First-principles data

The (010) surface plane of orthorhombic molybdenum iron phosphide (MoFeP) in Pnma (7.3 Å thick) was studied in PBEsol, where its E_vac − EF equals 4.68 eV.
the orthorhombic Ca-Pt-Ga compound CaPtGa (010) surface in Pnma (8.8 Å thick) was studied in LDA, where its E_vac − EF equals 3.79 eV.